Relaxed structures from a DFT study of these cases:
- an N vacancy with added F near the interface of h-BN on monolayer MoS2
- an N vacancy near the interface of h-BN on monolayer MoS2

They can include metastable forms and reference structures, such as a clean host or a free molecule. Learned potentials proposed many of the starting structures, and made any amorphous part.

A periodic cell (B126FMo26N125S52), relaxed in r2SCAN+rVV10:
330
Lattice="11.4384 0 0 0 19.8119 0 0 0 16.3476" pbc="T T T"
S 9.548 0.705 1.527
S 6.468 1.469 1.52
S 3.386 2.231 1.512
S 0.305 2.992 1.51
S 8.666 3.754 1.509
S 5.587 4.516 1.506
S 2.507 5.278 1.503
S 10.863 6.043 1.502
S 7.784 6.807 1.502
S 4.708 7.569 1.502
S 1.627 8.334 1.504
S 9.982 9.099 1.506
S 6.905 9.86 1.507
S 3.828 10.621 1.51
S 0.746 11.387 1.517
S 9.104 12.147 1.521
S 6.027 12.906 1.521
S 2.944 13.667 1.524
S 11.303 14.429 1.536
S 8.226 15.189 1.536
S 5.145 15.949 1.529
S 2.059 16.71 1.533
S 10.424 17.471 1.542
S 7.349 18.232 1.535
S 4.264 18.996 1.525
S 1.182 19.756 1.525
Mo 7.786 0.204 3.083
Mo 4.705 0.967 3.074
Mo 1.626 1.729 3.068
Mo 9.986 2.49 3.071
Mo 6.906 3.252 3.067
Mo 3.826 4.012 3.062
Mo 0.746 4.774 3.059
Mo 9.104 5.537 3.059
Mo 6.025 6.298 3.058
Mo 2.946 7.059 3.058
Mo 11.303 7.823 3.058
Mo 8.223 8.585 3.06
Mo 5.146 9.346 3.062
Mo 2.067 10.109 3.065
Mo 10.424 10.87 3.07
Mo 7.345 11.631 3.072
Mo 4.267 12.393 3.073
Mo 1.186 13.156 3.082
Mo 9.543 13.916 3.087
Mo 6.465 14.678 3.085
Mo 3.386 15.44 3.081
Mo 0.303 16.204 3.094
Mo 8.665 16.965 3.095
Mo 5.584 17.728 3.085
Mo 2.505 18.492 3.081
Mo 10.865 19.253 3.088
S 9.548 0.72 4.636
S 6.464 1.482 4.631
S 3.385 2.241 4.623
S 0.308 3.002 4.621
S 8.665 3.765 4.62
S 5.585 4.524 4.618
S 2.505 5.282 4.615
S 10.863 6.045 4.614
S 7.783 6.806 4.614
S 4.707 7.565 4.614
S 1.626 8.327 4.615
S 9.982 9.088 4.617
S 6.904 9.849 4.62
S 3.829 10.611 4.622
S 0.747 11.373 4.627
S 9.102 12.131 4.631
S 6.025 12.894 4.632
S 2.949 13.659 4.631
S 11.303 14.421 4.643
S 8.223 15.181 4.646
S 5.144 15.948 4.639
S 2.067 16.712 4.632
S 7.343 18.241 4.644
S 4.263 19.005 4.635
S 1.19 19.77 4.628
S 10.426 17.477 4.655
B 1.84 16.565 7.637
B 1.163 18.55 7.646
N 1.54 15.091 7.744
B 2.708 0.778 7.847
B 0.269 1.168 7.832
N 1.611 1.701 7.833
B 2.629 14.091 7.831
N 3.236 16.87 7.796
B 3.555 18.266 7.849
N 2.452 19.174 7.76
N 0.023 19.517 7.787
N 4.067 1.258 7.933
B 9.248 1.702 7.939
N 10.618 2.144 7.89
B 4.334 2.674 7.939
N 8.159 2.659 7.949
B 1.876 3.127 7.896
N 3.236 3.612 7.926
B 10.874 3.579 7.915
N 0.789 4.073 7.926
B 8.42 4.078 7.931
N 9.784 4.538 7.932
B 5.96 4.563 7.941
N 7.326 5.028 7.928
B 7.588 6.448 7.934
N 6.493 7.396 7.937
B 6.756 8.815 7.932
N 8.121 9.283 7.931
N 5.66 9.761 7.933
B 8.387 10.703 7.921
B 5.922 11.178 7.913
N 9.75 11.18 7.939
N 7.287 11.642 7.898
B 3.462 11.682 7.934
B 1.026 12.145 7.923
N 4.83 12.13 7.909
N 2.374 12.65 7.901
B 10.019 12.6 7.917
B 7.551 13.056 7.913
N 11.38 13.094 7.898
B 5.096 13.545 7.911
N 8.913 13.525 7.905
N 6.462 14.004 7.942
B 0.209 14.522 7.891
N 4.01 14.504 7.876
B 4.301 15.908 7.904
B 5.164 0.327 7.995
N 8.985 0.286 7.995
N 6.526 0.789 8.032
B 6.793 2.202 7.979
N 5.697 3.145 7.955
B 3.502 5.033 7.96
B 1.052 5.497 7.977
N 4.864 5.508 7.954
N 2.411 5.978 7.995
B 10.045 5.964 7.96
N 11.402 6.445 7.998
B 5.128 6.929 7.961
N 8.952 6.915 7.951
B 2.675 7.4 8.015
B 0.227 7.868 8.019
N 4.034 7.877 7.994
N 1.585 8.348 8.039
B 9.216 8.337 7.962
N 10.575 8.815 8.001
B 4.295 9.299 7.974
B 1.848 9.771 8.01
B 10.842 10.236 7.98
N 3.204 10.255 7.985
N 0.761 10.721 7.988
B 9.173 14.931 7.981
B 6.737 15.414 8.01
N 10.527 15.405 8.048
N 5.662 16.366 8.018
B 5.958 17.774 8.04
N 4.892 18.729 7.999
B 10.071 19.136 7.981
B 7.612 19.649 8.047
N 8.095 15.878 8.053
B 8.376 17.288 8.076
N 9.735 17.749 8.14
N 7.313 18.242 8.072
B 10.703 16.757 8.437
F 0.235 17.045 9.338
N 6.694 2.203 11.244
N 4.242 2.674 11.234
B 8.057 2.674 11.247
N 1.791 3.146 11.24
B 5.605 3.146 11.232
B 3.153 3.619 11.231
N 10.78 3.617 11.236
B 0.703 4.09 11.232
N 8.329 4.09 11.227
N 5.877 4.562 11.224
B 9.69 4.562 11.226
N 3.426 5.035 11.223
B 7.239 5.034 11.223
N 0.975 5.506 11.22
B 4.788 5.507 11.223
B 2.337 5.979 11.221
N 9.962 5.978 11.217
N 7.511 6.45 11.219
B 11.324 6.451 11.218
N 5.06 6.923 11.221
B 8.873 6.923 11.217
N 2.609 7.395 11.22
B 6.422 7.395 11.22
N 0.157 7.867 11.218
B 3.97 7.868 11.221
B 1.519 8.34 11.22
N 9.145 8.339 11.218
N 6.694 8.811 11.219
B 10.507 8.812 11.221
N 4.242 9.284 11.22
B 8.056 9.283 11.221
N 1.791 9.757 11.224
B 5.604 9.755 11.221
B 3.152 10.229 11.225
N 10.778 10.228 11.232
B 0.701 10.701 11.239
N 8.328 10.7 11.231
N 5.876 11.171 11.225
B 9.69 11.172 11.248
N 3.424 11.645 11.236
B 7.238 11.643 11.238
B 4.786 12.115 11.237
N 5.059 0.316 11.265
B 8.875 0.314 11.338
N 2.606 0.786 11.301
B 6.422 0.787 11.266
N 0.157 1.257 11.323
B 3.968 1.258 11.262
B 1.518 1.73 11.288
N 9.146 1.729 11.278
B 10.508 2.201 11.277
N 0.972 12.118 11.272
B 2.334 12.589 11.276
N 9.961 12.588 11.296
N 7.511 13.059 11.266
B 11.322 13.062 11.334
N 5.057 13.53 11.256
B 8.872 13.531 11.323
N 2.604 14.004 11.327
B 6.42 14.001 11.275
B 3.967 14.473 11.302
N 6.692 15.415 11.307
N 4.238 15.887 11.32
B 5.601 16.358 11.304
N 5.876 17.772 11.297
B 7.239 18.242 11.335
B 4.784 18.713 11.299
N 7.512 19.657 11.306
N 0.155 14.475 11.448
B 1.518 14.947 11.447
N 9.144 14.944 11.416
B 8.053 15.886 11.386
B 3.147 16.828 11.408
N 8.327 17.3 11.418
N 3.422 18.243 11.358
B 2.331 19.184 11.396
N 9.962 19.184 11.444
B 11.325 19.655 11.438
B 10.503 15.418 11.54
N 1.792 16.358 11.542
B 9.689 17.768 11.537
N 0.974 18.716 11.527
B 0.697 17.299 11.609
N 10.767 16.826 11.702
N 11.309 6.461 14.444
B 2.592 7.405 14.438
B 0.142 7.876 14.427
N 1.503 8.348 14.412
N 10.491 8.819 14.448
B 5.044 0.327 14.522
N 6.405 0.799 14.5
B 6.677 2.214 14.522
B 4.227 2.687 14.543
N 8.039 2.686 14.536
N 5.588 3.158 14.529
N 3.138 3.631 14.542
B 10.763 3.631 14.549
N 0.687 4.103 14.533
B 8.312 4.102 14.532
B 5.86 4.574 14.526
N 9.674 4.574 14.522
B 3.409 5.047 14.502
N 7.223 5.046 14.529
B 0.959 5.518 14.474
N 4.771 5.518 14.508
N 2.32 5.99 14.458
B 9.947 5.989 14.483
B 7.496 6.461 14.514
B 5.043 6.933 14.496
N 8.858 6.932 14.489
N 6.405 7.404 14.515
N 3.954 7.876 14.462
B 9.13 8.347 14.485
B 6.678 8.819 14.524
B 4.226 9.291 14.487
N 8.04 9.29 14.524
B 1.775 9.762 14.451
N 5.588 9.762 14.529
N 3.136 10.234 14.48
B 10.764 10.233 14.488
N 0.686 10.705 14.482
N 9.675 11.176 14.545
B 3.409 11.648 14.536
N 5.589 16.367 14.528
B 5.862 17.782 14.512
N 7.222 18.253 14.506
N 4.772 18.724 14.523
B 7.494 19.668 14.517
N 8.855 0.328 14.559
B 2.594 0.8 14.604
B 0.141 1.272 14.624
N 3.955 1.271 14.555
N 1.504 1.744 14.616
B 9.128 1.743 14.562
N 10.49 2.216 14.589
B 1.776 3.159 14.564
B 8.313 10.705 14.551
B 5.86 11.177 14.559
N 7.223 11.649 14.581
B 0.958 12.119 14.556
N 4.771 12.121 14.564
N 2.32 12.592 14.569
B 9.946 12.591 14.593
B 7.495 13.065 14.589
N 11.308 13.063 14.613
B 5.044 13.536 14.575
N 8.857 13.536 14.612
B 2.593 14.007 14.614
N 6.406 14.009 14.574
N 3.955 14.48 14.591
B 9.128 14.952 14.622
B 6.678 15.424 14.553
B 4.228 15.895 14.579
N 8.04 15.896 14.571
N 3.14 16.838 14.62
B 8.311 17.311 14.566
N 9.671 17.783 14.628
B 3.412 18.253 14.594
N 2.322 19.197 14.637
B 9.944 19.198 14.616
B 0.141 14.479 14.661
N 1.504 14.95 14.668
N 10.489 15.423 14.674
B 1.777 16.367 14.669
B 10.761 16.839 14.67
N 0.686 17.311 14.697
B 0.959 18.726 14.669
N 11.306 19.669 14.656

A periodic cell (B126FMo26N125S52), relaxed in r2SCAN+rVV10:
330
Lattice="11.4384 0 0 0 19.8119 0 0 0 16.3476" pbc="T T T"
S 4.724 0.355 1.524
S 1.645 1.114 1.528
S 10.003 1.877 1.525
S 6.923 2.639 1.521
S 3.847 3.4 1.52
S 0.767 4.163 1.519
S 9.123 4.925 1.515
S 6.045 5.685 1.513
S 2.967 6.448 1.512
S 11.325 7.21 1.51
S 8.245 7.969 1.508
S 5.164 8.731 1.506
S 2.084 9.495 1.505
S 10.445 10.256 1.504
S 7.366 11.018 1.502
S 4.283 11.783 1.501
S 1.204 12.547 1.502
S 9.567 13.31 1.502
S 6.486 14.074 1.502
S 3.404 14.839 1.507
S 0.326 15.601 1.512
S 8.685 16.364 1.513
S 5.602 17.125 1.516
S 2.523 17.883 1.525
S 10.883 18.643 1.529
S 7.804 19.406 1.524
Mo 11.323 0.609 3.083
Mo 8.242 1.372 3.079
Mo 5.166 2.134 3.078
Mo 2.087 2.896 3.079
Mo 10.444 3.659 3.075
Mo 7.364 4.42 3.072
Mo 4.287 5.181 3.071
Mo 1.207 5.944 3.069
Mo 9.564 6.705 3.067
Mo 6.485 7.465 3.065
Mo 3.405 8.228 3.064
Mo 0.326 8.99 3.062
Mo 8.685 9.75 3.061
Mo 5.604 10.513 3.059
Mo 2.524 11.276 3.058
Mo 10.884 12.037 3.057
Mo 7.805 12.799 3.056
Mo 4.725 13.562 3.057
Mo 1.645 14.323 3.058
Mo 10.004 15.085 3.06
Mo 6.924 15.848 3.063
Mo 3.843 16.611 3.071
Mo 0.764 17.372 3.078
Mo 9.124 18.134 3.079
Mo 6.045 18.897 3.076
Mo 2.965 19.659 3.081
S 4.728 0.354 4.633
S 1.647 1.118 4.638
S 10.001 1.883 4.635
S 6.923 2.645 4.633
S 3.849 3.407 4.632
S 0.767 4.171 4.63
S 9.123 4.932 4.627
S 6.045 5.692 4.626
S 2.966 6.455 4.624
S 11.325 7.216 4.621
S 8.245 7.975 4.62
S 5.164 8.737 4.619
S 2.084 9.5 4.617
S 10.445 10.261 4.615
S 7.365 11.022 4.614
S 4.283 11.785 4.613
S 1.203 12.545 4.613
S 9.565 13.305 4.612
S 6.485 14.068 4.613
S 3.404 14.826 4.614
S 0.324 15.585 4.611
S 8.682 16.349 4.618
S 5.606 17.114 4.623
S 2.526 17.878 4.633
S 10.883 18.64 4.639
S 7.802 19.404 4.633
B 1.47 15.919 7.636
B 10.812 16.316 7.64
N 1.351 14.492 7.742
N 10.38 14.951 7.734
B 0.005 13.987 7.783
B 4.032 15.478 7.843
N 2.888 16.415 7.757
B 8.273 16.855 7.828
N 9.693 17.302 7.778
N 6.311 0.341 7.919
N 3.863 0.84 7.945
B 6.58 1.762 7.938
N 5.493 2.715 7.932
B 5.758 4.132 7.925
N 7.119 4.601 7.924
N 4.667 5.078 7.925
B 7.384 6.02 7.933
B 4.934 6.495 7.936
N 8.744 6.493 7.943
B 2.482 6.966 7.949
N 6.294 6.966 7.94
B 0.027 7.436 7.947
N 1.39 7.906 7.944
N 10.372 8.377 7.95
B 0.837 11.665 7.929
B 9.811 12.14 7.948
N 2.193 12.153 7.942
N 11.176 12.594 7.893
B 2.456 13.569 7.87
N 3.808 14.055 7.906
B 9.007 14.505 7.857
B 6.54 14.997 7.916
N 7.927 15.455 7.864
N 5.43 15.933 7.877
B 5.759 17.336 7.864
B 3.268 17.813 7.9
N 7.15 17.792 7.862
N 4.652 18.272 7.883
B 9.886 18.733 7.949
B 7.41 19.21 7.903
B 4.941 19.69 7.917
N 8.78 19.673 7.949
B 2.502 0.39 8.005
B 0.046 0.857 8.049
B 9.036 1.287 7.987
N 10.389 1.782 8.021
N 7.943 2.232 7.965
B 4.131 2.253 7.955
B 1.676 2.735 8.032
N 3.039 3.197 7.99
B 10.659 3.197 8.015
N 0.581 3.67 8.03
B 8.209 3.653 7.957
N 9.566 4.133 7.983
B 3.306 4.61 7.959
B 0.85 5.082 7.986
B 9.835 5.55 7.962
N 2.213 5.551 7.963
N 11.196 6.022 7.963
N 3.843 7.439 7.95
B 9.01 7.909 7.959
B 6.559 8.383 7.983
B 4.111 8.855 7.985
N 7.919 8.853 7.99
B 1.66 9.319 7.957
N 5.47 9.33 8.015
N 3.02 9.798 7.986
B 10.64 9.79 7.959
N 0.566 10.256 7.95
B 8.183 10.267 8.011
B 5.735 10.748 8.037
N 9.545 10.731 7.985
B 3.287 11.215 7.992
N 7.096 11.217 8.043
N 4.645 11.695 8.029
B 7.364 12.633 8.008
B 4.909 13.114 7.986
N 8.729 13.094 7.956
N 6.274 13.582 7.993
N 1.408 1.325 8.063
N 2.227 18.794 8.06
N 11.22 19.256 8.104
B 0.898 18.435 8.421
F 0.731 17.45 9.337
N 6.572 1.866 11.25
B 5.482 2.809 11.246
N 8.206 3.753 11.238
N 5.754 4.225 11.234
B 9.568 4.224 11.242
N 3.303 4.697 11.241
B 7.116 4.697 11.234
N 0.852 5.169 11.239
B 4.665 5.169 11.236
B 2.214 5.642 11.238
N 9.839 5.641 11.233
N 7.388 6.113 11.233
B 11.201 6.113 11.235
N 4.937 6.585 11.235
B 8.75 6.585 11.233
N 2.486 7.058 11.234
B 6.299 7.057 11.235
N 0.035 7.529 11.233
B 3.848 7.53 11.235
B 1.397 8.002 11.234
N 9.022 8.001 11.234
N 6.571 8.473 11.235
B 10.384 8.473 11.234
N 4.12 8.945 11.233
B 7.933 8.945 11.234
N 1.668 9.417 11.234
B 5.482 9.418 11.232
B 3.03 9.89 11.233
N 10.656 9.889 11.236
B 0.579 10.362 11.238
N 8.205 10.361 11.231
N 5.754 10.833 11.226
B 9.567 10.834 11.236
N 3.302 11.306 11.233
B 7.116 11.306 11.226
B 4.664 11.778 11.229
N 9.84 12.249 11.246
N 7.389 12.722 11.223
N 4.936 13.194 11.231
B 8.751 13.194 11.249
B 6.298 13.665 11.228
N 6.571 15.08 11.237
B 6.299 0.45 11.27
B 3.846 0.922 11.319
N 9.024 1.394 11.294
B 10.386 1.865 11.315
N 4.12 2.337 11.266
B 7.934 2.337 11.255
N 1.669 2.81 11.29
B 3.031 3.282 11.265
N 10.657 3.28 11.263
B 0.58 3.753 11.263
N 0.851 11.778 11.252
B 2.213 12.251 11.257
B 11.201 12.723 11.278
N 2.484 13.666 11.298
B 3.846 14.137 11.28
N 9.024 14.609 11.29
N 4.116 15.552 11.312
B 7.934 15.551 11.279
B 5.479 16.022 11.272
N 8.208 16.965 11.315
N 5.752 17.436 11.278
B 7.117 17.906 11.286
B 4.66 18.377 11.332
N 7.391 19.321 11.284
N 4.936 19.792 11.298
B 8.754 19.79 11.331
N 2.486 0.452 11.405
N 0.036 0.923 11.401
B 1.397 1.396 11.371
N 0.035 14.137 11.351
B 1.396 14.611 11.397
B 10.385 15.083 11.39
B 3.027 16.491 11.436
B 9.57 17.434 11.432
N 3.3 17.907 11.439
N 9.843 18.849 11.435
N 1.669 16.019 11.536
N 10.655 16.491 11.526
B 2.21 18.851 11.53
B 11.205 19.322 11.526
B 0.58 16.968 11.604
N 0.854 18.389 11.693
B 5.754 10.862 14.438
N 7.116 11.333 14.432
N 4.665 11.804 14.437
B 0.035 0.955 14.544
N 1.396 1.426 14.523
B 9.024 1.426 14.538
N 10.384 1.897 14.5
B 4.119 2.37 14.549
N 7.934 2.369 14.537
B 1.668 2.84 14.494
N 3.029 3.313 14.513
B 10.656 3.311 14.48
N 0.579 3.783 14.466
B 8.206 3.784 14.527
N 9.567 4.255 14.493
B 3.302 4.727 14.525
B 0.851 5.198 14.49
N 2.212 5.67 14.511
B 9.839 5.67 14.509
B 7.388 6.143 14.544
N 11.2 6.142 14.504
B 4.937 6.615 14.544
N 8.75 6.614 14.531
B 2.486 7.086 14.526
N 6.299 7.088 14.542
B 0.034 7.557 14.526
N 3.848 7.559 14.529
N 1.396 8.029 14.531
B 9.021 8.03 14.522
B 6.571 8.503 14.501
N 10.383 8.502 14.531
B 4.121 8.974 14.497
N 7.933 8.975 14.497
B 1.67 9.445 14.527
N 5.482 9.446 14.469
N 3.031 9.917 14.497
B 10.655 9.917 14.531
N 0.58 10.388 14.541
B 8.204 10.39 14.475
N 9.566 10.861 14.507
B 3.304 11.332 14.485
N 2.214 12.275 14.534
B 9.838 12.276 14.533
B 7.388 12.748 14.456
B 4.937 13.219 14.464
N 8.749 13.219 14.51
N 6.298 13.691 14.453
N 3.848 14.161 14.528
B 6.571 15.105 14.52
B 4.937 0.012 14.6
N 8.751 0.011 14.581
B 2.485 0.484 14.581
N 6.299 0.483 14.589
N 3.847 0.955 14.574
B 6.572 1.898 14.565
N 5.481 2.841 14.562
B 5.754 4.256 14.558
N 7.116 4.727 14.554
N 4.664 5.2 14.554
B 0.852 11.803 14.555
N 11.2 12.746 14.582
B 2.487 13.69 14.571
B 0.035 14.161 14.633
B 9.021 14.633 14.574
B 4.12 15.576 14.579
N 7.932 15.577 14.563
N 5.481 16.048 14.559
B 8.206 16.992 14.609
B 5.754 17.463 14.599
B 3.303 17.936 14.646
N 7.116 17.936 14.604
N 4.665 18.408 14.623
N 2.215 18.882 14.645
B 9.84 18.881 14.619
B 7.389 19.351 14.596
N 11.201 19.354 14.617
N 1.398 14.631 14.651
N 10.382 15.104 14.651
B 1.67 16.048 14.674
N 3.032 16.52 14.652
B 10.656 16.52 14.674
N 0.58 16.993 14.703
N 9.567 17.465 14.651
B 0.852 18.41 14.655

A periodic cell (B126FMo26N125S52), relaxed in r2SCAN+rVV10:
330
Lattice="11.4384 0 0 0 19.8119 0 0 0 16.3476" pbc="T T T"
S 4.998 0.357 1.525
S 1.92 1.116 1.53
S 10.28 1.877 1.528
S 7.198 2.64 1.523
S 4.12 3.401 1.522
S 1.043 4.163 1.521
S 9.4 4.925 1.518
S 6.319 5.685 1.515
S 3.241 6.446 1.514
S 0.161 7.21 1.511
S 8.52 7.97 1.509
S 5.439 8.73 1.507
S 2.358 9.494 1.506
S 10.718 10.257 1.504
S 7.641 11.019 1.502
S 4.56 11.783 1.501
S 1.478 12.548 1.502
S 9.84 13.311 1.503
S 6.762 14.074 1.502
S 3.681 14.841 1.506
S 0.6 15.602 1.513
S 8.96 16.362 1.514
S 5.878 17.126 1.516
S 2.798 17.886 1.525
S 11.158 18.643 1.531
S 8.079 19.405 1.526
Mo 0.16 0.608 3.086
Mo 8.518 1.372 3.082
Mo 5.439 2.135 3.079
Mo 2.362 2.897 3.081
Mo 10.72 3.659 3.078
Mo 7.639 4.42 3.074
Mo 4.56 5.181 3.073
Mo 1.482 5.944 3.071
Mo 9.84 6.705 3.068
Mo 6.759 7.465 3.066
Mo 3.679 8.227 3.065
Mo 0.6 8.991 3.063
Mo 8.959 9.751 3.061
Mo 5.88 10.513 3.059
Mo 2.799 11.276 3.057
Mo 11.158 12.038 3.057
Mo 8.08 12.8 3.056
Mo 5.001 13.562 3.056
Mo 1.92 14.324 3.058
Mo 10.278 15.085 3.062
Mo 7.198 15.848 3.063
Mo 4.119 16.612 3.071
Mo 1.039 17.373 3.079
Mo 9.399 18.133 3.08
Mo 6.319 18.897 3.077
Mo 3.24 19.661 3.081
S 5.001 0.355 4.634
S 1.923 1.118 4.639
S 10.278 1.883 4.637
S 7.197 2.646 4.634
S 4.122 3.408 4.634
S 1.043 4.171 4.633
S 9.399 4.934 4.629
S 6.319 5.693 4.627
S 3.241 6.454 4.626
S 0.16 7.218 4.623
S 8.52 7.977 4.621
S 5.44 8.737 4.619
S 2.358 9.501 4.618
S 10.718 10.262 4.616
S 7.641 11.022 4.614
S 4.559 11.785 4.613
S 1.477 12.546 4.612
S 9.838 13.304 4.613
S 6.761 14.067 4.613
S 3.68 14.828 4.614
S 0.601 15.586 4.612
S 8.955 16.346 4.619
S 5.88 17.114 4.623
S 2.802 17.88 4.631
S 11.158 18.637 4.643
S 8.076 19.402 4.635
B 1.391 15.925 7.645
B 10.735 16.324 7.644
N 10.303 14.958 7.72
B 11.366 13.993 7.787
N 1.273 14.499 7.768
B 8.928 14.511 7.827
B 3.954 15.485 7.843
N 7.849 15.463 7.84
N 2.81 16.421 7.754
B 8.196 16.863 7.832
N 9.616 17.309 7.794
N 6.235 0.348 7.936
N 3.786 0.846 7.909
B 4.053 2.26 7.925
N 5.416 2.721 7.929
N 2.961 3.204 7.946
B 5.681 4.138 7.929
B 3.228 4.617 7.934
N 7.041 4.607 7.947
N 4.59 5.085 7.916
N 2.135 5.559 7.944
B 7.306 6.026 7.947
B 4.855 6.502 7.942
B 11.387 7.443 7.948
N 10.294 8.384 7.944
B 9.732 12.146 7.919
N 11.097 12.6 7.891
N 8.65 13.1 7.91
B 2.377 13.576 7.9
N 3.729 14.062 7.922
B 6.462 15.004 7.895
N 5.352 15.94 7.867
B 5.682 17.342 7.862
B 3.191 17.82 7.883
N 7.074 17.799 7.876
N 4.576 18.279 7.872
B 7.333 19.216 7.93
B 4.864 19.697 7.906
B 2.424 0.398 7.968
B 11.406 0.865 8.049
N 1.33 1.332 8.031
B 8.957 1.294 8.024
B 6.503 1.768 7.958
N 10.311 1.789 8.04
N 7.864 2.238 8.004
B 1.598 2.742 7.997
B 10.58 3.203 8.022
N 0.502 3.677 8.009
B 8.13 3.659 7.987
N 9.488 4.14 8.003
B 0.772 5.089 7.97
B 9.756 5.556 7.969
N 11.117 6.029 7.958
N 8.665 6.499 7.95
B 2.404 6.973 7.953
N 6.215 6.973 7.951
N 3.765 7.447 7.964
N 1.312 7.913 7.958
B 8.931 7.915 7.952
B 6.479 8.39 7.984
B 4.031 8.863 8.006
N 7.839 8.859 7.976
B 1.582 9.326 7.984
N 5.39 9.337 8.024
N 2.941 9.805 8.022
B 10.562 9.796 7.953
N 0.488 10.263 7.969
B 8.104 10.274 7.983
N 9.466 10.736 7.955
B 5.655 10.755 8.035
B 3.207 11.222 8.025
N 7.017 11.223 8.014
B 0.758 11.672 7.95
N 4.565 11.703 8.043
N 2.113 12.16 7.981
B 7.285 12.639 7.971
B 4.83 13.121 7.988
N 6.195 13.588 7.967
B 9.809 18.74 7.976
N 2.15 18.802 8.031
N 8.702 19.679 7.99
N 11.143 19.265 8.116
B 0.827 18.444 8.414
F 0.678 17.462 9.337
N 6.487 1.862 11.25
B 5.397 2.805 11.247
N 8.122 3.749 11.239
N 5.67 4.221 11.236
B 9.484 4.221 11.244
N 3.219 4.694 11.245
B 7.032 4.693 11.235
N 0.768 5.166 11.244
B 4.581 5.166 11.239
B 2.13 5.638 11.243
N 9.756 5.637 11.234
N 7.304 6.109 11.233
B 11.117 6.11 11.237
N 4.853 6.581 11.237
B 8.666 6.581 11.234
N 2.402 7.054 11.238
B 6.215 7.053 11.235
B 3.764 7.526 11.237
N 11.389 7.525 11.235
B 1.312 7.998 11.236
N 8.938 7.997 11.234
N 6.487 8.469 11.235
B 10.3 8.47 11.234
N 4.036 8.942 11.235
B 7.849 8.941 11.233
N 1.584 9.414 11.235
B 5.398 9.414 11.232
B 2.946 9.886 11.233
N 10.572 9.885 11.235
B 0.495 10.358 11.238
N 8.121 10.357 11.229
N 5.67 10.83 11.225
B 9.483 10.83 11.234
N 3.218 11.302 11.231
B 7.032 11.302 11.224
N 0.767 11.774 11.249
B 4.58 11.774 11.227
N 9.755 12.246 11.245
N 7.305 12.718 11.222
N 4.852 13.19 11.229
B 8.667 13.191 11.248
B 6.214 13.661 11.227
N 6.487 15.076 11.238
B 6.215 0.447 11.27
B 3.762 0.918 11.321
N 8.94 1.39 11.294
B 10.302 1.861 11.317
N 4.035 2.334 11.268
B 7.85 2.333 11.256
N 1.585 2.807 11.294
B 2.947 3.278 11.268
N 10.573 3.277 11.266
B 0.496 3.75 11.267
B 2.128 12.248 11.254
B 11.117 12.719 11.275
N 2.4 13.663 11.293
B 3.761 14.133 11.276
N 11.389 14.133 11.348
N 8.94 14.606 11.289
N 4.032 15.549 11.309
B 7.85 15.548 11.279
B 5.395 16.018 11.271
N 8.124 16.961 11.315
N 5.668 17.433 11.278
B 7.032 17.903 11.286
B 4.576 18.374 11.332
N 7.307 19.317 11.283
N 4.852 19.788 11.299
B 8.67 19.786 11.33
N 2.401 0.448 11.409
N 11.391 0.92 11.404
B 1.313 1.393 11.376
B 1.312 14.608 11.392
B 10.301 15.079 11.387
B 2.942 16.488 11.434
B 9.486 17.43 11.429
N 3.216 17.904 11.439
N 9.759 18.846 11.433
N 1.585 16.015 11.531
N 10.572 16.488 11.52
B 2.126 18.847 11.532
B 11.121 19.318 11.527
B 0.496 16.964 11.601
N 0.77 18.385 11.695
B 5.665 10.853 14.438
N 4.575 11.796 14.421
N 8.662 0.003 14.546
B 11.383 0.946 14.547
B 8.934 1.417 14.506
B 6.483 1.889 14.544
N 10.295 1.889 14.487
N 7.844 2.36 14.5
B 1.579 2.832 14.533
B 10.567 3.303 14.48
N 0.489 3.775 14.496
B 8.117 3.775 14.5
N 9.477 4.246 14.478
N 7.027 4.718 14.532
B 0.762 5.19 14.517
N 2.124 5.663 14.543
B 9.75 5.661 14.506
B 7.299 6.134 14.531
N 11.111 6.133 14.516
B 4.848 6.607 14.544
N 8.661 6.606 14.524
B 2.397 7.078 14.533
N 6.21 7.079 14.533
B 11.384 7.549 14.53
N 3.759 7.551 14.525
N 1.308 8.021 14.525
B 8.933 8.021 14.527
B 6.481 8.495 14.5
N 10.295 8.493 14.537
B 4.032 8.966 14.479
N 7.843 8.966 14.507
B 1.581 9.437 14.504
N 5.393 9.438 14.46
N 2.942 9.909 14.463
B 10.567 9.908 14.534
N 0.491 10.38 14.522
B 8.115 10.381 14.499
N 9.477 10.852 14.531
B 3.215 11.324 14.452
N 7.026 11.325 14.458
B 0.764 11.794 14.532
N 2.125 12.266 14.494
B 7.298 12.739 14.491
B 4.847 13.21 14.46
B 2.397 13.681 14.54
N 6.209 13.682 14.479
N 3.758 14.153 14.508
B 6.481 15.096 14.543
B 4.849 0.003 14.606
B 2.396 0.475 14.608
N 6.211 0.474 14.57
N 3.759 0.946 14.603
N 1.306 1.418 14.553
B 4.031 2.361 14.577
N 5.393 2.832 14.564
N 2.94 3.304 14.56
B 5.666 4.247 14.556
B 3.213 4.719 14.559
N 4.576 5.191 14.569
B 9.75 12.266 14.557
N 11.112 12.737 14.581
N 8.659 13.21 14.553
B 11.385 14.152 14.627
N 1.309 14.623 14.625
B 8.933 14.624 14.604
B 4.031 15.567 14.573
N 7.843 15.568 14.592
N 5.392 16.04 14.569
N 2.942 16.511 14.643
B 8.117 16.984 14.611
B 5.665 17.455 14.602
N 9.478 17.457 14.641
N 7.028 17.928 14.595
N 4.576 18.399 14.63
B 9.751 18.872 14.599
B 7.301 19.343 14.571
N 11.111 19.345 14.608
N 10.295 15.095 14.661
B 1.581 16.039 14.658
B 10.567 16.512 14.67
N 0.491 16.984 14.691
B 3.214 17.928 14.651
B 0.762 18.401 14.653
N 2.125 18.873 14.658
